Compound  Symmetry  Method  Cell volume per atom [Å³ per atom]
WTi2C2  R3m  r2SCAN+SOC  12